Relaxed structures from a DFT study of interstitial C at the threading mixed (a+c) dislocation in AlN (P63mc)

They can include metastable forms and reference structures, such as a clean host or a free molecule. Learned potentials proposed many of the starting structures, and made any amorphous part.

The defect in the dipole's cell (Al336CN336, charge +1, net moment 1 μB), relaxed in r2SCAN:
673
Lattice="18.421 -18.8895 1.8583 18.7425 18.8895 -2.6399 0 0 9.9566" pbc="T T T"
N 13.599 11.735 -1.639
N 22.898 11.658 -1.545
Al 27.482 7.243 -1.425
N 16.733 11.724 -1.433
N 19.844 11.692 -1.41
Al 25.937 9.86 -1.278
N 21.571 14.376 -1.268
N 15.415 14.468 -1.273
N 18.507 14.41 -1.214
Al 26.063 4.586 -1.064
Al 24.432 7.214 -1.091
Al 13.521 9.896 -1.096
Al 15.119 7.184 -0.978
Al 22.877 9.875 -1.001
Al 24.464 12.525 -1.02
N 20.396 17.097 -0.955
Al 23.031 4.524 -0.855
Al 18.265 7.206 -0.875
Al 21.368 7.202 -0.913
Al 16.672 9.902 -0.912
Al 19.795 9.89 -0.879
Al 15.181 12.623 -0.862
N 17.319 17.145 -0.925
Al 27.898 2.034 -0.787
Al 16.834 4.507 -0.794
Al 19.955 4.517 -0.774
Al 18.322 12.592 -0.764
Al 21.416 12.57 -0.812
Al 31.419 1.227 -0.655
Al 24.837 1.861 -0.699
Al 29.583 -0.498 -0.554
Al 34.502 0.983 -0.626
Al 18.674 1.817 -0.586
Al 21.759 1.823 -0.619
Al 20.093 15.283 -0.552
Al 17.022 15.323 -0.537
Al 26.636 -0.788 -0.439
N 31.869 4.678 -0.327
Al 18.915 18.009 -0.249
Al 9.439 0.452 -0.068
Al 33.41 3.703 -0.101
Al 28.585 -3.416 0.007
N 7.096 4.417 -0.007
Al 6.552 0.779 0.061
Al 3.497 0.868 0.073
Al 13.175 -3.684 0.227
N 30.453 -4.348 0.271
N 28.964 4.661 0.3
N 8.835 7.105 0.315
Al 5.43 3.538 0.395
N 10.375 4.272 0.489
N 27.43 7.26 0.454
N 10.399 9.92 0.49
Al 30.375 -6.314 0.559
N 8.718 -4.666 0.627
Al 8.62 3.432 0.61
N 25.893 9.888 0.606
Al 11.765 -6.372 0.699
Al 30.538 3.921 0.699
Al 7.193 6.207 0.709
N 11.965 7.119 0.674
N 7.173 -7.274 0.785
N 26.046 4.566 0.816
N 24.409 7.216 0.795
N 13.516 9.948 0.816
Al 29.009 6.419 0.867
N 15.126 7.191 0.932
N 22.848 9.892 0.891
N 24.409 12.565 0.867
Al 10.255 -9.018 0.964
Al 10.271 -3.873 0.992
N 32.678 -1.573 0.953
N 13.676 4.412 0.972
N 23.037 4.512 1.036
N 18.269 7.207 1.027
N 21.362 7.203 0.982
Al 27.468 9.016 1.029
N 16.666 9.922 0.993
N 19.779 9.905 1.019
N 15.141 12.657 1.036
N 27.946 1.963 1.094
N 16.852 4.493 1.113
N 19.97 4.506 1.126
Al 10.361 6.122 1.057
N 18.282 12.618 1.137
N 21.371 12.599 1.084
Al 8.744 -6.413 1.196
N 5.824 -4.574 1.167
Al 32.452 -3.372 1.197
N 31.449 1.349 1.239
N 24.862 1.834 1.198
Al 11.934 8.967 1.23
N 29.561 -0.539 1.315
N 34.513 1.03 1.282
N 12.499 1.612 1.331
N 15.602 1.762 1.312
N 18.696 1.8 1.316
N 21.783 1.805 1.281
Al 25.977 6.355 1.293
N 20.009 15.319 1.347
N 26.638 -0.814 1.448
Al 27.614 3.756 1.366
Al 13.556 6.254 1.434
Al 24.407 8.99 1.365
Al 13.494 11.795 1.419
N 16.882 15.347 1.358
N 7.793 -1.967 1.5
N 20.512 -0.906 1.514
N 23.587 -0.892 1.485
Al 12.158 3.438 1.546
Al 22.925 6.311 1.536
Al 15.081 9.018 1.489
Al 22.911 11.655 1.545
N 4.728 -1.835 1.613
N 11.317 -1.331 1.631
N 14.348 -0.996 1.63
N 17.431 -0.919 1.559
Al 24.606 3.644 1.621
Al 16.716 6.31 1.608
Al 19.839 6.31 1.636
Al 18.226 9.009 1.6
Al 21.334 8.991 1.558
Al 16.695 11.72 1.637
N 18.843 18.046 1.648
N 22.322 -14.386 1.716
N 19.205 -14.34 1.729
Al 7.385 -3.748 1.728
N 19.233 -3.614 1.739
N 22.324 -3.614 1.707
N 25.434 -3.58 1.739
Al 34.29 -0.791 1.653
Al 15.319 3.58 1.721
Al 21.543 3.614 1.741
Al 19.832 11.686 1.669
Al 31.317 -0.518 1.768
N 9.411 0.486 1.794
Al 26.466 1.025 1.84
Al 18.447 3.612 1.773
N 33.384 3.778 1.769
Al 15.211 14.439 1.765
Al 21.542 14.357 1.816
N 16.149 -14.274 1.881
N 20.93 -11.686 1.871
N 24.079 -11.733 1.933
N 22.547 -9.019 1.928
N 17.839 -6.31 1.95
N 20.934 -6.317 1.862
N 24.058 -6.318 1.896
N 16.168 -3.635 1.854
N 28.554 -3.432 1.926
Al 23.362 0.928 1.912
Al 29.608 1.433 1.9
Al 18.438 14.387 1.862
Al 18.845 -17.979 1.961
N 17.833 -11.647 1.966
N 19.428 -8.993 1.95
Al 4.401 -3.643 1.989
N 6.56 0.82 1.951
Al 14.123 0.832 2.008
N 3.514 0.897 1.971
Al 17.191 0.897 1.985
Al 20.273 0.908 1.96
Al 33.049 1.996 2.035
N 16.34 -8.982 2.12
N 25.692 -9.024 2.056
N 27.202 -6.262 2.067
N 13.149 -3.759 2.094
Al 25.165 -1.746 2.147
Al 28.248 -1.559 2.118
Al 17.273 17.114 2.146
Al 20.358 17.072 2.12
Al 20.731 -15.296 2.219
N 14.766 -11.61 2.233
N 14.776 -6.343 2.174
Al 19.006 -1.802 2.195
Al 22.082 -1.795 2.157
Al 11.17 0.522 2.179
Al 17.663 -15.258 2.298
Al 30.274 -4.282 2.281
Al 15.94 -1.826 2.275
Al 9.485 -1.49 2.335
Al 6.344 -1.017 2.284
Al 3.247 -0.924 2.348
N 5.454 3.575 2.303
Al 19.372 -12.582 2.449
Al 22.472 -12.617 2.426
N 13.266 -8.974 2.436
Al 17.731 -4.508 2.441
Al 20.797 -4.507 2.359
Al 23.897 -4.495 2.364
Al 12.896 -1.97 2.391
Al 20.979 -9.903 2.506
Al 19.399 -7.201 2.513
Al 22.497 -7.213 2.481
N 30.359 -6.168 2.47
Al 27.014 -4.426 2.457
N 8.637 3.441 2.501
N 30.405 3.699 2.462
Al 16.316 -12.538 2.633
N 11.724 -11.596 2.65
Al 17.897 -9.881 2.61
Al 24.1 -9.93 2.554
Al 25.633 -7.198 2.588
N 11.714 -6.342 2.578
Al 14.714 -4.553 2.644
N 7.225 6.231 2.618
Al 16.341 -7.205 2.682
Al 8.192 1.595 2.656
Al 5.112 1.744 2.664
Al 2.032 1.802 2.67
N 28.956 6.368 2.746
Al 27.238 -9.95 2.767
N 10.204 -8.994 2.845
N 10.142 -3.657 2.764
Al 31.957 4.599 2.788
Al 14.838 -9.855 2.867
Al 28.778 -7.124 2.895
N 27.423 8.986 2.911
Al 13.295 -12.478 3.02
Al 13.294 -7.208 3
N 32.039 -3.509 3.009
N 10.417 6.13 2.979
N 8.687 -6.359 3.075
Al 11.701 -4.554 3.095
Al 7.099 4.377 3.056
N 11.972 8.97 3.145
N 27.517 3.681 3.23
N 25.926 6.32 3.178
Al 11.787 -9.851 3.251
N 13.582 6.246 3.344
N 24.37 8.972 3.253
N 13.536 11.82 3.342
Al 10.261 -7.246 3.441
N 12.139 3.451 3.438
Al 29.083 4.628 3.417
N 22.886 6.286 3.429
Al 8.808 7.092 3.376
N 15.098 9.022 3.395
N 22.894 11.66 3.434
N 34.199 -0.783 3.543
N 24.545 3.603 3.511
N 16.711 6.3 3.511
N 19.815 6.295 3.535
N 18.223 9.012 3.502
N 21.314 8.985 3.453
Al 10.384 9.925 3.547
N 16.709 11.747 3.545
N 7.279 -3.662 3.594
N 31.278 -0.541 3.642
N 15.297 3.562 3.627
N 21.498 3.583 3.639
Al 10.415 4.295 3.572
Al 27.482 7.244 3.553
N 19.834 11.699 3.568
Al 8.834 -4.623 3.746
N 26.415 0.981 3.741
N 18.414 3.588 3.675
Al 11.947 7.124 3.734
Al 25.936 9.861 3.7
N 21.558 14.378 3.709
N 15.273 14.524 3.684
N 23.316 0.888 3.813
N 29.541 1.346 3.786
N 18.468 14.419 3.761
N 18.859 -17.951 3.863
Al 7.218 -7.253 3.884
N 4.32 -3.597 3.88
N 14.096 0.799 3.904
N 17.156 0.864 3.884
N 20.231 0.874 3.86
N 33.026 2.045 3.915
Al 26.06 4.591 3.913
Al 24.43 7.216 3.887
Al 13.506 9.937 3.86
N 25.136 -1.786 4.049
N 28.206 -1.601 3.994
Al 13.652 4.451 4.032
Al 15.114 7.199 3.994
Al 22.875 9.876 3.977
Al 24.462 12.525 3.958
N 20.384 17.099 4.02
N 17.295 17.155 4.046
N 20.748 -15.269 4.122
N 18.965 -1.837 4.093
N 22.046 -1.83 4.058
Al 32.597 -1.667 4.052
N 11.15 0.553 4.054
Al 23.028 4.528 4.122
Al 18.261 7.211 4.101
Al 21.365 7.204 4.065
Al 16.662 9.917 4.062
Al 19.791 9.895 4.097
Al 15.156 12.668 4.104
N 17.667 -15.228 4.194
N 15.899 -1.865 4.171
N 9.426 -1.382 4.237
N 6.281 -0.962 4.187
N 3.18 -0.879 4.248
Al 27.888 2.05 4.183
Al 16.832 4.512 4.183
Al 19.953 4.519 4.204
Al 18.311 12.599 4.213
Al 21.411 12.572 4.166
N 19.371 -12.561 4.345
N 22.486 -12.592 4.329
Al 5.832 -4.595 4.266
N 17.689 -4.537 4.335
N 20.768 -4.531 4.258
N 23.885 -4.517 4.27
N 27.036 -4.441 4.346
N 12.876 -2.025 4.269
Al 31.412 1.241 4.32
Al 24.828 1.872 4.277
N 20.977 -9.894 4.406
N 19.376 -7.21 4.409
N 22.495 -7.218 4.385
Al 29.556 -0.452 4.437
Al 34.487 0.979 4.353
Al 12.499 1.676 4.401
Al 15.584 1.791 4.387
Al 18.672 1.819 4.392
Al 21.755 1.825 4.359
Al 16.966 15.337 4.415
Al 20.077 15.285 4.421
N 16.298 -12.516 4.519
N 17.876 -9.874 4.502
N 24.118 -9.919 4.463
N 25.662 -7.197 4.504
N 14.652 -4.59 4.528
Al 26.599 -0.746 4.539
N 8.139 1.659 4.547
Al 17.379 -17.037 4.587
N 16.298 -7.219 4.57
Al 7.738 -2.042 4.599
Al 17.412 -0.895 4.637
Al 20.486 -0.887 4.592
Al 23.555 -0.866 4.564
N 1.98 1.843 4.569
N 5.066 1.791 4.563
N 27.278 -9.942 4.683
Al 4.692 -1.867 4.691
Al 11.287 -1.212 4.727
Al 14.333 -0.954 4.706
N 31.869 4.676 4.652
Al 18.903 18.01 4.728
Al 19.244 -14.372 4.812
Al 22.344 -14.415 4.79
N 14.798 -9.865 4.753
N 28.857 -7.089 4.828
Al 19.216 -3.597 4.819
Al 22.295 -3.595 4.783
Al 25.391 -3.548 4.816
Al 28.451 -3.311 4.793
N 13.246 -12.508 4.898
Al 20.945 -11.699 4.949
N 13.237 -7.237 4.883
Al 20.924 -6.305 4.939
Al 16.165 -3.609 4.94
Al 9.437 0.452 4.911
Al 33.41 3.703 4.88
Al 16.21 -14.312 4.973
Al 24.074 -11.746 5.003
Al 19.437 -8.991 5.032
Al 22.54 -9.017 5.003
Al 17.843 -6.298 5.034
Al 24.038 -6.303 4.968
N 11.617 -4.634 4.963
Al 6.549 0.779 5.039
N 7.095 4.418 4.971
Al 17.868 -11.661 5.052
N 11.74 -9.877 5.132
Al 25.674 -9.022 5.126
Al 27.186 -6.227 5.147
Al 3.492 0.867 5.051
Al 16.367 -8.981 5.209
Al 13.175 -3.683 5.205
Al 14.82 -11.633 5.327
N 10.203 -7.278 5.32
Al 14.796 -6.323 5.269
N 28.968 4.661 5.279
N 8.837 7.105 5.292
Al 5.429 3.538 5.373
N 27.432 7.26 5.432
Al 13.31 -8.985 5.53
N 10.374 4.271 5.467
N 10.415 9.919 5.461
N 8.716 -4.665 5.606
Al 8.619 3.431 5.587
N 25.895 9.887 5.584
Al 11.786 -11.622 5.748
Al 11.766 -6.373 5.677
Al 30.397 -6.111 5.707
N 30.358 -4.094 5.656
Al 30.538 3.91 5.678
Al 7.194 6.207 5.686
N 11.967 7.114 5.652
N 7.171 -7.273 5.764
N 26.044 4.57 5.793
Al 29.011 6.418 5.844
N 24.409 7.216 5.773
N 13.553 9.899 5.776
N 24.414 12.564 5.844
Al 10.255 -9.018 5.942
N 13.676 4.408 5.95
N 15.135 7.174 5.907
N 22.851 9.891 5.868
Al 10.271 -3.874 5.97
N 32.616 -1.592 5.959
N 23.036 4.514 6.014
Al 10.362 6.12 6.034
N 18.272 7.202 6.004
N 21.363 7.201 5.96
Al 27.469 9.015 6.007
N 16.677 9.91 5.971
N 19.785 9.901 5.996
N 15.202 12.658 6.018
N 5.82 -4.574 6.146
N 27.935 1.974 6.066
N 16.854 4.488 6.09
N 19.97 4.504 6.104
N 18.308 12.616 6.116
N 21.381 12.598 6.062
Al 8.744 -6.413 6.174
N 31.438 1.363 6.214
N 24.853 1.843 6.176
Al 11.949 8.959 6.202
Al 32.234 -3.39 6.27
N 29.524 -0.487 6.303
N 34.499 1.03 6.256
N 12.498 1.611 6.309
N 15.601 1.76 6.29
N 18.695 1.799 6.294
N 21.779 1.805 6.259
Al 27.612 3.763 6.344
Al 25.977 6.357 6.271
Al 24.409 8.99 6.343
N 20.046 15.322 6.32
N 16.989 15.358 6.321
N 26.6 -0.779 6.428
Al 13.559 6.249 6.411
Al 13.607 11.692 6.408
N 17.323 -17.001 6.483
N 7.791 -1.967 6.478
N 17.43 -0.919 6.537
N 20.508 -0.906 6.492
N 23.575 -0.89 6.462
Al 12.158 3.436 6.525
Al 22.926 6.311 6.514
Al 15.102 8.988 6.468
Al 21.338 8.988 6.536
Al 22.918 11.653 6.523
N 4.722 -1.834 6.59
N 11.317 -1.331 6.609
N 14.347 -0.996 6.608
Al 34.262 -0.795 6.622
Al 24.604 3.649 6.601
Al 16.722 6.301 6.586
Al 19.842 6.308 6.614
Al 18.236 9 6.577
Al 16.734 11.701 6.615
Al 19.848 11.679 6.648
N 18.869 18.051 6.626
N 22.321 -14.386 6.695
N 19.203 -14.341 6.708
Al 7.382 -3.749 6.705
N 19.231 -3.614 6.718
N 22.317 -3.614 6.687
N 25.413 -3.577 6.724
N 28.327 -3.317 6.651
Al 15.319 3.578 6.699
Al 21.543 3.614 6.719
N 20.93 -11.686 6.849
N 20.936 -6.317 6.84
N 16.168 -3.636 6.832
Al 31.281 -0.516 6.753
N 9.41 0.485 6.773
Al 26.456 1.047 6.826
Al 18.448 3.61 6.751
N 33.381 3.779 6.75
Al 15.421 14.43 6.775
Al 18.499 14.386 6.837
Al 21.563 14.355 6.793
Al 18.836 -17.982 6.94
N 16.148 -14.275 6.859
N 24.08 -11.732 6.912
N 17.832 -11.647 6.944
N 19.428 -8.994 6.929
N 22.549 -9.019 6.907
N 17.839 -6.311 6.928
N 24.063 -6.316 6.874
C 29.68 -3.677 6.911
N 6.558 0.819 6.929
N 3.51 0.897 6.949
Al 20.272 0.908 6.939
Al 23.358 0.93 6.891
Al 29.599 1.453 6.884
N 25.698 -9.02 7.036
Al 4.396 -3.643 6.966
Al 14.123 0.831 6.987
Al 17.19 0.896 6.963
Al 33.042 1.996 7.015
N 16.34 -8.982 7.098
N 27.23 -6.238 7.062
N 13.15 -3.759 7.072
Al 22.077 -1.795 7.137
Al 25.151 -1.74 7.126
Al 28.206 -1.504 7.091
Al 17.311 17.118 7.123
Al 20.377 17.072 7.098
Al 20.729 -15.297 7.198
N 14.766 -11.611 7.212
N 14.776 -6.343 7.152
Al 19.003 -1.803 7.173
Al 11.17 0.521 7.157
Al 17.66 -15.26 7.276
Al 20.794 -4.508 7.338
Al 23.889 -4.494 7.346
Al 15.939 -1.826 7.253
Al 9.485 -1.491 7.313
Al 6.342 -1.017 7.262
Al 3.242 -0.924 7.325
N 5.452 3.574 7.28
Al 19.371 -12.582 7.427
Al 22.472 -12.616 7.404
N 13.266 -8.974 7.414
Al 17.73 -4.509 7.42
Al 12.895 -1.97 7.369
N 30.399 3.693 7.445
Al 20.98 -9.903 7.484
Al 24.103 -9.928 7.532
Al 19.399 -7.202 7.491
Al 22.5 -7.213 7.459
Al 27 -4.404 7.455
N 8.636 3.439 7.479
Al 16.316 -12.538 7.611
N 11.725 -11.596 7.628
Al 17.897 -9.881 7.588
Al 25.646 -7.192 7.562
N 11.715 -6.342 7.556
N 30.51 -6.239 7.639
Al 14.714 -4.554 7.623
Al 8.191 1.593 7.634
Al 5.11 1.743 7.642
Al 2.029 1.802 7.648
N 7.222 6.226 7.595
Al 27.247 -9.949 7.738
Al 16.341 -7.205 7.66
N 10.144 -3.657 7.741
N 28.955 6.366 7.724
Al 14.838 -9.856 7.845
N 10.205 -8.994 7.823
Al 31.952 4.598 7.766
Al 28.824 -7.139 7.883
N 27.423 8.985 7.89
Al 13.295 -12.48 7.998
Al 13.295 -7.209 7.978
Al 7.097 4.374 8.033
N 10.416 6.125 7.957
N 8.689 -6.36 8.053
Al 11.702 -4.554 8.073
N 11.975 8.957 8.123
Al 11.788 -9.851 8.23
N 32.365 -3.443 8.17
N 27.518 3.67 8.212
N 25.927 6.316 8.157
N 24.372 8.97 8.231
N 13.585 6.239 8.323
Al 10.263 -7.246 8.419
Al 30.768 -4.422 8.372
N 12.139 3.448 8.417
Al 29.079 4.627 8.397
N 22.889 6.283 8.408
Al 8.802 7.081 8.353
N 15.111 8.998 8.381
N 21.318 8.981 8.431
N 34.253 -0.763 8.512
N 24.548 3.597 8.492
N 16.716 6.292 8.492
N 19.818 6.291 8.514
N 18.231 9.003 8.48
Al 10.367 9.879 8.529
N 7.285 -3.662 8.571
N 31.308 -0.557 8.622
N 15.298 3.559 8.606
N 21.5 3.58 8.618
Al 10.415 4.292 8.551
Al 8.838 -4.623 8.723
N 26.431 0.961 8.73
N 18.417 3.585 8.655
Al 11.948 7.114 8.712
N 18.852 -17.95 8.84
N 20.234 0.873 8.84
N 23.322 0.885 8.792
N 29.547 1.321 8.771
Al 7.222 -7.254 8.861
N 4.334 -3.597 8.857
N 14.097 0.797 8.882
N 17.157 0.863 8.862
N 33.03 2.041 8.898
N 22.053 -1.831 9.038
N 25.149 -1.792 9.028
N 28.251 -1.696 8.994
Al 32.677 -1.653 8.998
N 11.151 0.553 9.032
Al 13.653 4.447 9.012
N 20.745 -15.27 9.1
N 15.9 -1.866 9.149
N 18.968 -1.837 9.072
N 17.663 -15.229 9.171
Al 5.841 -4.596 9.244
N 20.773 -4.53 9.237
N 12.876 -2.025 9.248
N 9.428 -1.383 9.215
N 6.286 -0.961 9.165
N 3.192 -0.877 9.225
N 19.37 -12.562 9.324
N 22.485 -12.593 9.307
N 17.69 -4.537 9.313
N 23.902 -4.518 9.252
N 20.976 -9.895 9.384
N 24.115 -9.921 9.44
N 19.376 -7.21 9.388
N 22.494 -7.218 9.363
N 27.107 -4.434 9.373
Al 12.499 1.674 9.38
Al 15.585 1.79 9.366
N 16.297 -12.516 9.498
N 17.876 -9.874 9.48
N 16.298 -7.219 9.549
N 25.654 -7.202 9.474
N 14.652 -4.59 9.506
Al 23.566 -0.869 9.543
N 8.141 1.66 9.525
N 1.986 1.845 9.547
N 5.069 1.792 9.541
Al 17.372 -17.038 9.563
Al 7.741 -2.043 9.577
Al 17.414 -0.896 9.616
Al 20.49 -0.888 9.571
N 27.269 -9.96 9.655
N 14.797 -9.866 9.731
Al 4.7 -1.867 9.668
Al 11.288 -1.212 9.705
Al 14.334 -0.955 9.685
Al 19.242 -14.372 9.79
Al 22.343 -14.416 9.768
N 28.812 -7.171 9.785
Al 19.218 -3.597 9.797
Al 22.303 -3.595 9.762
Al 25.417 -3.549 9.796
N 13.244 -12.509 9.877
Al 20.944 -11.699 9.927
N 13.237 -7.237 9.862
Al 20.924 -6.305 9.918
Al 24.037 -6.305 9.946
N 11.617 -4.634 9.941
Al 16.166 -3.61 9.918
Al 16.208 -14.312 9.952
Al 17.867 -11.661 10.031
Al 24.072 -11.748 9.98
Al 19.437 -8.991 10.01
Al 22.539 -9.017 9.981
Al 17.843 -6.298 10.012
N 11.739 -9.878 10.111
Al 25.67 -9.029 10.101
Al 27.179 -6.259 10.12
Al 16.366 -8.981 10.187
Al 14.796 -6.323 10.247
Al 14.819 -11.634 10.305
N 10.204 -7.279 10.298
Al 13.309 -8.985 10.509
Al 11.784 -11.623 10.727
N 17.332 -16.996 11.461
